Computed values

r2SCAN+rVV10 run on freestanding (101)-oriented HfO2 thin film 8 cation layers thick, cut from the ferroelectric orthorhombic Pca2_1 phase, c-axis polarization, per 36 Å² cell: 1 extra NH2⁻ on the positive side, 1 extra H⁺ on the negative side (remark: not checked against measurements) finished: average cation–NH2 bond length for 2-fold coordinated NH2 on the positive polar surface = 2.31 Å, average net Bader charge of 2-fold cation-coordinated NH2 at the positive polar surface = -0.62 e, mean cation–O bond length for 2-coordinate O on the positively polarized surface = 2.03 Å, average q_Bader of O bound to 2 cations (P+ face) = -1.30 e, mean cation–O bond length for 3-coordinate O on the positively polarized surface = 2.12 Å, average q_Bader of O bound to 3 cations (P+ face) = -1.33 e
r2SCAN+rVV10 run on HfCp(NMe2)3 adsorbed on hydroxylated anatase TiO2(001), with 4.7 terminal OH per nm², adsorbed without dissociation, 0.78/nm² (remark: the real surface's reconstruction is left out; at best metastable, as a reacted form is lower in r2SCAN+rVV10) finished: shortest adsorbate–surface N–Ti distance = 2.23 Å, maximum change in Hf–N bond length upon adsorption = 0.161 Å, maximum change in Hf–C bond length upon adsorption = -0.071 Å, maximum change in C–N bond length upon adsorption = 0.033 Å
LAK on r2SCAN geometries run on amorphous InGaZnO4 of low density (5.24 g/cm³), O atom (bonded to 2 In and 2 Zn; to 2 In and 1 Zn without the defect; 3.00 Å from the defect) at an O vacancy holding two H (charge 0; as two H on metals; the missing O was bonded to 2 Ga and 2 Zn; nearest metals Ga at 1.8 Å, Zn at 2.1 Å, Ga at 2.7 Å, Zn at 2.7 Å and Zn at 3.6 Å) (remark: such values missed their lab check; a learned potential made the glass; includes a lasting rearrangement of the glass) finished: ¹⁷O C_Q = 2.39 MHz
RPBE//r2SCAN+rVV10 run on α-cristobalite SiO2(101) at a single-silanol coverage of 4.9 groups/nm², etch step (*O)3SiF + HF(g) + iPrOH(g) → (*O)2SiF2 + *OH + CH3(CH(CH3)(OH))(g) (HF breaking the Si-O back bond, with iPrOH as the proton's relay), 1.63 nm² supercell (remark: not checked against measurements) finished: energy of co-adsorption of both molecules prior to reaction (exothermic negative) = -0.46 eV, relative energy of the separated products (separated reactants = 0) = 0.49 eV, ΔE on going from isolated reactants to isolated products at the preferred site among those tested = -0.06 eV, adsorbed product complex energy with respect to the isolated reactants = 0.43 eV
rev-vdW-DF2 run on atomic hydrogen adsorbed as a layer on W(110), 1.14 nm² surface supercell finished: adsorbate formation energy averaged over the layer, 0.9 nm⁻², with the chemical potential set by H2(g) = -0.73 eV, adsorbate formation energy averaged over the layer, 2.6 nm⁻², with the chemical potential set by H2(g) = -0.76 eV, adsorbate formation energy averaged over the layer, 5.3 nm⁻², with the chemical potential set by H2(g) = -0.76 eV, adsorbate formation energy averaged over the layer, 7.9 nm⁻², with the chemical potential set by H2(g) = -0.74 eV, adsorbate formation energy averaged over the layer, 10.5 nm⁻², with the chemical potential set by H2(g) = -0.74 eV, adsorbate formation energy averaged over the layer, 14.1 nm⁻², with the chemical potential set by H2(g) = -0.72 eV
a collision-limit estimate on ωB97M(2)//PBE0-D3(BJ) run on the gas-phase reaction BCl2(NHtBu) → BCl2 + NHtBu (remark: not checked against measurements) finished: log10(k∞,max/s⁻¹) at 200 °C = -40.3, log10(k∞,max/s⁻¹) at 300 °C = -29.8, log10(k∞,max/s⁻¹) at 400 °C = -22.3
r2SCAN+rVV10 run on Lu/Ta co-doped tetragonal ZrO2 (P42/nmc) with 6.25% Lu and 6.25% Ta on the cation sites, σ = 0, single SQS configuration, Zr28Lu2Ta2O64 (remark: not checked against measurements) finished: Hill-averaged bulk modulus = 186 GPa, shear modulus (Voigt–Reuss–Hill average) = 67 GPa
a mean-field microkinetic model on rev-vdW-DF2 (worse than guessing on published processes) run on Rh thermal ALD process [RhCl(CO)2]2/H2 on Rh(211), doses: 10 Pa for 2 s then 100 Pa for 10 s, with 5 s purges (remark: this model missed its lab check; every site acts as a step edge in the model; the model has no sink for the precursor's carbon, so any that stays limits growth) finished: minimum ALD-window substrate temperature (50–400 °C scanned) = 50 °C
r2SCAN + Boltzmann transport with a constant mean free path run on 9R Li (R-3m), r2SCAN structure (remark: this method missed its lab check) finished: Hall carrier density at 295 K from the absolute value of the average Hall coefficient = 5.91 ×10²² cm⁻³, μH(295 K) per nm of mean free path = 1.08 cm²/(V s)
PBEsol ΔSCF on HSE06 geometries run on amorphous SiO2 capped with amorphous Al2O3, Si atom (bonded to 4 O at 1.58 to 1.81 Å; 2.8 Å from the defect's centre; 0.4 Å into the amorphous SiO2 from the interface) at an O vacancy (charge +2; 1.7 Å into the amorphous SiO2 from the interface) in a stack (remark: atoms' shifts narrowly missed their lab check; one small model of the interface; atoms move off their sites; not converged with the cell's size; the frozen core made Si's shifts 12% too large in test molecules) finished: core-level shift (CLS) of Si 2p from its mean binding energy inside the pristine (defect-free) amorphous SiO2 = 0.98 eV, initial-state contribution to the Si 2p core-level shift relative to the mean line position inside defect-free amorphous SiO2 = 1.17 eV, screening contribution to the Si 2p binding-energy shift with respect to the average inside the a-SiO2 without the defect = -0.19 eV
transition-state theory on optB88-vdW//r2SCAN+rVV10 run on a-Si3N4 surface bearing 4.3 NH2 groups and 4.3 NH groups per nm², reaction [C7H5O2]* + MoO2Cl2 → Cl* + [C7H5O2]MoO2Cl at a full inhibitor layer of benzoic acid (bound by PhCOOH + NH2* → C7H5O2* + NH3; 4.3 per nm²), less one molecule per cell,, cell footprint 1.16 nm², gas pressure set to 10 Pa (remark: not checked against measurements; from a constrained structure, not a true saddle; its edge-sharing tetrahedra may be unusually reactive; one patch of a glass that a learned potential made; the slab has a lower form; the true top may be higher; with estimated vibrations) finished: log10 of the forward rate constant from the adsorbed state (s⁻¹) at 400 °C = 1.1
DFT (r2SCAN) run on In-Ga-Zn oxide (amorphous, 2:3:1 metal atomic ratio), In atom (neighbours O at 2.09, 2.12, 2.19 and 2.39 Å; nearest metal Zn at 2.77 Å; 1.88 Å from the defect) with the most spin in its sphere at an O vacancy (charge +1; the missing O was bonded to 2 In, 1 Ga and 1 Zn; nearest metals Zn at 1.6 Å, In at 1.9 Å, In at 2.4 Å, Ga at 2.6 Å and Ga at 3.7 Å) (remark: not checked against measurements; a learned potential made the glass; it may ionize in a larger cell; this method's Ga and In couplings were 30 to 70% too small in two measured radicals; the isotropic part lacks core polarization; this form is never the stable one in HSE06) finished: isotropic hyperfine constant A_iso of ¹¹⁵In = 5407 MHz, ¹¹⁵In HFCC (smallest-magnitude principal component) = 5330 MHz, second-strongest principal hyperfine coupling to the indium-115 nucleus = 5332 MHz, ¹¹⁵In hyperfine coupling tensor principal component (largest in magnitude) = 5560 MHz
scalar-relativistic CCSD(T) run on isolated neutral Cl–Ti atom pair, spin treatment: unrestricted, state: lowest found (remark: unlike r2SCAN's) finished: number of unpaired electrons (nα − nβ) at r = 1 Å = 3, number of unpaired electrons (nα − nβ) at r = 1.1 Å = 3, number of unpaired electrons (nα − nβ) at r = 1.8 Å = 1, number of unpaired electrons (nα − nβ) at r = 2 Å = 1
DFT (r2SCAN) run on amorphous indium gallium oxide with an atomic In:Ga ratio of 2:1, In atom (neighbours O at 2.02, 2.03, 2.11, 2.36 and 2.51 Å; nearest metal Ga at 3.18 Å; 2.6 Å from the defect) at an O vacancy (charge +1; the missing O was bonded to 1 In and 2 Ga; nearest metals Ga at 2.1 Å, Ga at 2.5 Å, In at 2.6 Å, In at 3.3 Å and Ga at 3.3 Å) (remark: not checked against measurements; a learned potential made the glass; it may ionize in a larger cell; this method's Ga and In couplings were 30 to 70% too small in two measured radicals; the isotropic part lacks core polarization; this form is never the stable one in HSE06) finished: isotropic hyperfine constant A_iso of ¹¹⁵In = 194 MHz, ¹¹⁵In HFCC (smallest-magnitude principal component) = 192 MHz, second-strongest principal hyperfine coupling to the indium-115 nucleus = 192 MHz, ¹¹⁵In hyperfine coupling tensor principal component (largest in magnitude) = 198 MHz
r2SCAN+rVV10 run on wurtzite AlN with In on 4.17% of the cation sites, stress-free, one quasi-random Al46In2N48 cell finished: volume per cation = 21.11 Å^3, axial ratio = 1.604, internal parameter u averaged over the cell = 0.3813
a collision-limit estimate on r2SCAN-D4//PBE0-D3(BJ) run on gas-phase reaction [In(NH2)3]2 → 2 In(NH2)3 (remark: not checked against measurements) finished: log10(k∞,max/s⁻¹) at 200 °C = -2.6, log10(k∞,max/s⁻¹) at 300 °C = 1.2, log10(k∞,max/s⁻¹) at 400 °C = 4.0